ZnTe (space group F-43m) doped with 5.6×10²⁰ cm⁻³ As occupying 3.12% of the Te sublattice, periodic array of neutral dopants, at the undoped r2SCAN+rVV10 lattice by DFT-r2SCAN (remark: not checked against measurements) -> mean linear lattice strain if the cell were freed -0.273 %, linear lattice strain per dopant density -4.91 Å³, computed change in the band gap from the dopants' lattice strain alone 0.042 eV
Ge-doped AlSb (F-43m, 6.25% of Sb sites substituted, 1.1×10²¹ cm⁻³), periodic array of neutral dopants, at the undoped r2SCAN+rVV10 lattice by DFT-r2SCAN (remark: not checked against measurements) -> mean linear lattice strain if the cell were freed -0.438 %, linear lattice strain per dopant density -4.09 Å³, computed change in the band gap from the dopants' lattice strain alone -0.018 eV